Si dangling bond with three N back-bonds plus an added Br atom near the interface between Si₃N₄ and the polar faces of GaN, 1.0 Å into amorphous Si₃N₄ from interface 2 (N face, (000-1), of GaN)
functional: TASK
remark: one site in one model; shallow levels aren't counted; a lower structure may be missing; the passivant doesn't stay bonded at the defect; the defect moves or rebonds away from this site; a nearby site is lower; a lower state of another sort isn't counted; its rebonding leaves an atom further out short of a bond
stable charge with the Fermi level at the VBM of GaN: 2 e
stable charge with the Fermi level at the CBM of GaN: 0.00 e

N-vacancy defect near the interface between SiO₂ and GaN(1-100), depth in GaN = 0.5 Å relative to interface 1, first-shell neighbours 3×Ga, 1×Si
functional: HSE06
remark: one site in one model; shallow levels aren't counted; the defect moves or rebonds away from this site; includes a wider rearrangement of the stack; the carrier is trapped on other atoms nearby
stable charge with the Fermi level at the VBM of GaN: 3 e
stable charge with the Fermi level at the CBM of GaN: -1 e